Calculations on monoclinic Dy3NTe3 in P21/c, No. 14 with r2SCAN+rVV10 yield a mean Bader basin volume (Dy) of 17.1 Å³, a mean Bader basin volume (N) of 16.1 Å³ and a mean Bader basin volume (Te) of 42.4 Å³.